Computed values

Crystal & Space group & Case & Functional & Remark & Result \\
\hline
amorphous multicomponent oxide with In, Ga and Zn cations in a mole ratio of 5:1:6 & - & In atom (bonded to 5 O at 2.08 to 2.29 Å) (the lower in coupling of 2 such), pristine, quenched model 1 & HSE06 on r2SCAN geometries & such values missed their lab check, which had only other elements; a learned potential made the glass & nuclear quadrupole interaction constant C_Q(¹¹⁵In) -193 MHz \\
clean copper (111) surface & - & ordered monolayer of the carboxylic acid C19H38O2 (R-COOH → RCOO* + ½ H2, R = octadecyl), surface density 5.21 molecules per nm², 2 in each cell & rev-vdW-DF2 & this kind of calculation missed its lab check; such tilts were far too large & average angle between the molecular tails and the surface normal 26 ° \\
alpha-aluminum oxide & R3̄c, No. 167 & substitutional Ge impurity at the Al site adjacent to an O monovacancy (Ge(Al)–V(O)), charge 0, spin 1/2, about C1 symmetry, nucleus: O with 4 Al at 1.86 to 1.99 Å, 3.82 Å from the atom with the most spin & PBEsol on HSE06 geometries & - & ¹⁷O Fermi contact term -32.8 MHz; b(¹⁷O) in A∥ = a + 2b -3.62 MHz; electric quadrupole interaction constant eQV_zz/h of O-17 2.25 MHz; Voronoi atomic spin population ρ 0.036 electrons \\
bare Mo(110) & - & reaction MoO2Cl2 → MoO2Cl* + Cl* at a full inhibitor layer of trimethoxy(propyl)silane (bound by Si(nPr)(OMe)3 → SiC5H13O2* + CH2O* + ½ H2; 2.0 per nm²), 1.54 nm² cell & rev-vdW-DF2//r2SCAN+rVV10 & not checked against measurements; the inhibitors move aside, over an unknown barrier; the top may be a constrained point on the way into the layer & E_TS relative to the separated reactants -0.34 eV \\
SiO₂(101) (α-cristobalite, single SiOH: 4.9 nm⁻²) & - & Mg atom (in C16H36MgN4; bonded to 2 N, and to 2 O of the surface) of reacted bis(N,N'-diisopropylacetamidinato)magnesium (turned into C16H36MgN4 (with H2 from the slab, on O)), adsorbate coverage of 0.61 per nm² & HSE06 ΔSCF on r2SCAN+rVV10 geometries & its lab check passed, but had no case like this; its calibration, in a metal, may not carry over; other products may be lower & Mg 2p3/2 BE (vs. E_vac of the adsorbate-free surface, one-point calibration to experiment) 55.88 eV \\
amorphous ternary oxide containing indium and gallium in a mole ratio of 1 to 1 & - & O atom (bonded to 1 In and 2 Ga; 3.02 Å from the defect) at an O vacancy (charge 0; the missing O was bonded to 2 In and 1 Ga; nearest metals Ga at 1.7 Å, In at 1.9 Å, In at 2.0 Å, Ga at 3.7 Å and In at 3.7 Å) & DFT (r2SCAN) & such values missed their lab check; a learned potential made the glass; the structure isn't a minimum in HSE06 & oxygen-17 quadrupolar coupling C_Q 5.85 MHz; electric-field-gradient (EFG) asymmetry η 0.31 \\
gaseous Mo(OAc)2 & - & name: bis(acetato)molybdenum & ωB97M-V without VV10//ωB97X-D3(BJ) & not checked against measurements & average static electronic dipole polarizability 14.4 Å3 \\
GaAs (gallium arsenide) & - & Ag at an interstitial site (Agᵢ), Δμ_i = 0 for all elements, relative to the elemental phases & r2SCAN with HSE06 band edges & a lower state may be missing; not checked against measurements & ΔH_f (E_F = E_VBM + E_g/2) 2.15 eV; ground-state defect charge for E_F − E_V = E_g/2 1 e \\
gas-phase reaction AlMe2Cl(PMe3) → AlMe2Cl + PMe3 & - & - & a collision-limit estimate on CCSD(T)//PBE0-D3(BJ) & not checked against measurements & log10 of the upper limit to the high-pressure-limit rate constant (s⁻¹) at 200 °C 7.2; log10 of the upper limit to the high-pressure-limit rate constant (s⁻¹) at 300 °C 9.1; log10 of the upper limit to the high-pressure-limit rate constant (s⁻¹) at 400 °C 10.4 \\
Si(100)-(2×1), with one F on each dimer atom & - & etch step (*Si)2(*SiF)SiF + HF(g) → (*Si)(*SiF)SiF2 + *SiH (HF breaking the Si-Si back bond; doped with As; As in place of a subsurface Si, two bonds from the site), 1.18 nm² cell & HSE06-D3(BJ)//r2SCAN+rVV10 & a state is metallic, and so sensitive to the k-mesh; its electronic state is in doubt; its k-points omit Γ, so the gap may be too wide & computed band gap of the thin slab before the reaction step, including surface states 0.00 eV; computed band gap of the thin slab at the transition state, including surface states 0.02 eV \\
C54 TiSi2 & Fddd & C migration by the interstitial mechanism, path: the lowest for long-range travel along one line & DFT (PBEsol) & not checked against measurements & migration energy barrier 1.02 eV \\
the gas-phase ligand exchange AlF3 + SiCl4 → AlClF2 + SiCl3F & - & - & ωB97X-D3(BJ) & - & d(Al-F) for the reacting bond of reactant 1 1.64 Å; Mayer bond order of the reacting Al-F bond in the first reactant 1.15; Hirshfeld partial charge on the Al atom of the first reactant 0.86 e; length of the reacting Si–Cl bond in the second reactant 2.02 Å; Si–Cl Mayer bond order in the second reactant (reacting bond) 1.25; Si Hirshfeld charge (reactant 2) 0.34 e \\
thermal ALD of CoSi₂ on Si-terminated CoSi₂(111) using Co₂(CO)₈, SiHCl₃ and H₂ in sequence & - & doses: 10 Pa for 2 s then 100 Pa for 10 s then 100 Pa for 10 s, with 5 s purges & a mean-field microkinetic model on rev-vdW-DF2 (worse than guessing on published processes) & this model missed its lab check; growth from the precursor alone may be false; the model has no sink for the precursor's carbon, so any that stays limits growth; no growth of CoSi2, with solid SiO2 favoured; that may be false, as this functional puts deposition too far uphill; not yet steady & net per-cycle Co growth at 100 °C 0.00 atoms/nm²; net per-cycle Si growth at 100 °C 0.00 atoms/nm²; net per-cycle Co growth at 200 °C 0.00 atoms/nm²; net per-cycle Si growth at 200 °C 0.00 atoms/nm² \\
3-layer stack of H-MoTe2 in AbA BcB AbA stacking & - & planes listed from the bottom, A/B/C for anions, doped via symmetric top and back gates, Fermi-Dirac smearing of 300 K, coordinates frozen, lower vacuum potential subtracted from upper, both extrapolated to halfway between the outermost atoms & rev-vdW-DF2 & the same calculation in r2SCAN+rVV10 missed its lab check & out-of-plane potential step at hole sheet concentration p_s = 3×10¹³ cm⁻² 0.0 mV; out-of-plane potential step at hole sheet concentration p_s = 1×10¹³ cm⁻² 0.0 mV; out-of-plane potential step at hole sheet concentration p_s = 0.3×10¹³ cm⁻² 0.0 mV; built-in potential step without free carriers 0.0 mV; electrostatic potential step Δφ at a 2D electron density of 0.3×10¹³ cm⁻² 0.0 mV; electrostatic potential step Δφ at a 2D electron density of 1×10¹³ cm⁻² 0.0 mV \\
atomic O adsorbed on a free monolayer of MoS2, with one top S in 16 missing & - & 0.72 adsorbates per nm² & r2SCAN+rVV10 & not checked against measurements & E_ad (negative values indicate attraction to the surface) -7.15 eV; E_ad referenced to 0.5 O₂ -4.32 eV \\
amorphous ternary oxide containing indium and gallium in a mole ratio of 3 to 1 & - & O atom (bonded to 2 In and 1 Ga; 3.42 Å from the defect) at an O vacancy holding two H (charge +2; as one H on metal and a hydroxyl; the missing O was bonded to 1 In and 2 Ga; nearest metals Ga at 1.7 Å, Ga at 2.2 Å, In at 2.4 Å, In at 3.2 Å and Ga at 3.4 Å) & DFT (r2SCAN) & not checked against measurements; a learned potential made the glass; includes a lasting rearrangement of the glass; without the cell's charged background, about 0.2 eV higher per unit of positive charge; with the core hole its sign may differ & initial-state O 1s core-level binding energy shift relative to the O average in the defect-free film -0.05 eV; defect-induced initial-state shift in the O 1s binding energy of the same atom 0.04 eV \\
α-AlF3(01-12) with one added AlF3 unit & - & ligand transfer F* + SiHCl(CH3)2 → Cl* + SiHF(CH3)2, which hands Cl to the added Al atom (originally bonded to 5 F), 1.92 nm² cell & r2SCAN+rVV10 & this method missed its lab check on barriers & E(TS) − E(adsorbed state) 1.34 eV; transition state energy with respect to the separated reactants 0.24 eV; reverse barrier from the adsorbed products 0.40 eV \\
gas-phase dissociative electron attachment e⁻ + Hf(NEt2)2 → Hf(NEt2) + NEt2⁻ & - & - & B2GP-PLYP-D3(BJ)//ωB97X-D3(BJ) & not checked against measurements & reaction threshold energy from thermochemistry at 0 K 3.24 eV \\
H₂O* + I* -> HI* + OH* on Al/Ir-terminated IrAl (110) & - & - & RPBE//rev-vdW-DF2 & the saddle is mainly another motion than the bond's breaking & activation energy relative to the separately adsorbed reactants 1.45 eV \\
substitutional Mo at a site 2.2 Å below the Ti(0001) surface & - & - & RPBE on rescaled rev-vdW-DF2 geometries & the same calculation in rev-vdW-DF2 missed its lab check on pure metals; magnetic, but relaxed without spin & E_f(Mo_Ti) with respect to solid Mo and Ti 0.42 eV \\
Ba-doped monoclinic HfO₂ (P21/c) with Ba on 6.25% of cation sites and charge-compensating vacancies on 3.12% of O sites & - & zero stress, one Hf₃₀Ba₂O₆₂ special quasirandom structure (SQS) & r2SCAN+rVV10 & not checked against measurements & shortest lattice parameter of the pseudocubic cell 5.133 Å; intermediate pseudocubic lattice constant 5.141 Å; longest pseudocubic lattice constant 5.369 Å \\
Rh & Fm-3m & free-standing 1.14 nm thick (100) film, 6 atomic layers, with 6.9 F atoms/nm² adsorbed in an ordered layer on the top face & RPBE on rescaled r2SCAN geometries & this method missed its lab check on elements' work functions & electron work function W, mean of the top and bottom sides 5.60 eV \\
moncheite (platinum ditelluride) & - & relaxed using the r2SCAN functional & r2SCAN + spin-orbit coupling + Boltzmann transport with a constant mean free path & not checked against measurements; without dispersion, so weakly bound layers or chains may lie too far apart & transverse ordinary magnetoresistance Δρ/ρ_0 (three-axis mean, B × mean free path = 100 T·nm) 1.7 %; transverse ordinary magnetoresistance Δρ/ρ_0 (three-axis mean, B × mean free path = 1000 T·nm) 63 %; ordinary (orbital) longitudinal magnetoresistance averaged over three axes at a field–mean-free-path product of 100 T nm 1.3 %; ordinary (orbital) longitudinal magnetoresistance averaged over three axes at a field–mean-free-path product of 1000 T nm 47 % \\
RhSi & Pnma & B trapped at a vacancy of Rh & DFT (r2SCAN) & not checked against measurements & log10 of the vacancy concentration per host atom required to trap 50% of the B at 100 °C -8.4; log10 of the vacancy concentration per host atom required to trap 50% of the B at 400 °C -5.0; log10 of the vacancy concentration per host atom required to trap 50% of the B at 800 °C -3.3 \\